Calculated properties

| compound | case | functional | remark | Gibbs energy of reaction at 25 °C [kJ/mol] |
|---|---|---|---|---|
| aqueous reaction with reactants H2O and Si(OH)2(SiH3)2 and products Si(OH)3(SiH3) and SiH4 | solutes in molecular (undissociated) form, 1 M in pure water, implicit solvation only | DLPNO-CCSD(T)/CBS//B3LYP-D4 plus ωB97M-V/SMD solvation | checked against only a few measurements | -122.5 |